Task: estimate the r²SCAN result for BaRhIrZn in R3m, no. 160.
Answer: formation enthalpy -0.31 eV atom⁻¹

Task: estimate the r²SCAN result for Ag₃Zn in C2/m, no. 12.
Answer: formation enthalpy -0.01 eV atom⁻¹

Q: What does r²SCAN give for Ba₃LaPt₂O₉ in C2/c, no. 15?
A: The formation enthalpy is -2.19 eV atom⁻¹.

Task: estimate the r²SCAN result for PrMg in Pm3̄m, no. 221.
Answer: formation enthalpy -0.13 eV atom⁻¹
Measurements on it find a formation enthalpy of -34.3 kJ/mol.

Q: What does r²SCAN give for Ba₂InGa₂ in C2/c, no. 15?
A: The formation enthalpy is -0.48 eV atom⁻¹.

Q: What does r2SCAN+rVV10 give for KPbMgCl₆ in P3̄1c, no. 163?
A: The formation enthalpy is -1.71 eV atom⁻¹.

Q: What does r2SCAN+rVV10 give for C₆H₄O₂NI in P2₁, no. 4?
A: The formation enthalpy is -0.01 eV atom⁻¹.

Q: What does r²SCAN give for Y₂Pd₃Al₉ in C2/c, no. 15?
A: The formation enthalpy is -0.72 eV atom⁻¹.